InAl5Sb6 [C222], neutral Al vacancy (site 2 of 3), 24-atom cell / GGA-PBEsol / mean outward shift of the defect site's first shell of neighbours: -0.262 Å / largest shift of a host atom: 0.360 Å
W2MoGe2Si4 [Cm], neutral Si vacancy (next to 5 Ge and 5 W), 27-atom cell / GGA-PBE / mean outward shift of the defect site's first shell of neighbours: -0.030 Å / largest shift of a host atom: 0.188 Å
Ru2CoCuAl8 [P4/mmm], neutral Ru vacancy (next to 8 Al and 2 Co), 24-atom cell / GGA-PBE / mean outward shift of the defect site's first shell of neighbours: -0.062 Å / largest shift of a host atom: 0.066 Å
In2PAs [P-4m2], neutral In vacancy, 32-atom cell / GGA-PBE / mean outward shift of the defect site's first shell of neighbours: -0.190 Å / largest shift of a host atom: 0.336 Å
C1 Hf2 O1 [R3̄m], neutral missing carbon atom, 28-atom supercell / GGA-PBEsol / mean outward shift of the defect site's first shell of neighbours: 0.000 Å / largest shift of a host atom: 0.126 Å
Mo1 Si6 W2 [C2/m], neutral missing silicon atom (next to 2 Mo, 5 Si and 3 W), 27-atom supercell / r²SCAN / mean outward shift of the defect site's first shell of neighbours: -0.015 Å / largest shift of a host atom: 0.105 Å
InFeO3 [P63/mmc], neutral In vacancy, 30-atom cell / GGA-PBEsol / mean outward shift of the defect site's first shell of neighbours: 0.215 Å / largest shift of a host atom: 0.215 Å
hcp Os, neutral osmium vacancy, (0001)-oriented, in-plane biaxial strain of +1.5%, supercell size 36 atoms / GGA-PBEsol / mean outward shift of the defect site's first shell of neighbours: 0.001 Å / largest shift of a host atom: 0.028 Å
P1 Ti2 [P6̄2m], neutral titanium on the phosphorus site (site 1 of 2), 27-atom supercell / GGA-PBE / mean outward shift of the defect site's first shell of neighbours: 0.083 Å / largest shift of a host atom: 0.316 Å
Sr2TiRuO6 [P4/mmm], neutral O vacancy (next to 2 Ru), 30-atom cell / GGA-PBE / mean outward shift of the defect site's first shell of neighbours: -0.112 Å / largest shift of a host atom: 0.229 Å
Al1 Ga2 In3 N6 [Cm], neutral gallium on the indium site (site 2 of 3), 36-atom supercell / r²SCAN / mean outward shift of the defect site's first shell of neighbours: -0.154 Å / largest shift of a host atom: 0.169 Å
theta-Al₂O₃, neutral missing oxygen atom (site 2 of 3), 30-atom supercell / GGA-PBEsol / mean outward shift of the defect site's first shell of neighbours: -0.081 Å / largest shift of a host atom: 0.149 Å
Hf4CN3 [Cmmm], neutral N vacancy (site 1 of 2), 32-atom cell / r²SCAN / mean outward shift of the defect site's first shell of neighbours: 0.023 Å / largest shift of a host atom: 0.028 Å
cubic Na₂S, neutral missing sulfur atom, 48-atom supercell / GGA-PBEsol / mean outward shift of the defect site's first shell of neighbours: 0.042 Å / largest shift of a host atom: 0.042 Å
ordered Si₀.₅Ge₀.₅O₂ [Cmmm], neutral missing oxygen atom (next to 2 Ge and 1 Si), 24-atom supercell / GGA-PBE / mean outward shift of the defect site's first shell of neighbours: -0.069 Å / largest shift of a host atom: 0.168 Å
C3 Si2 [R3m], neutral missing silicon atom (site 1 of 4), 40-atom supercell / GGA-PBEsol / mean outward shift of the defect site's first shell of neighbours: 0.118 Å / largest shift of a host atom: 0.119 Å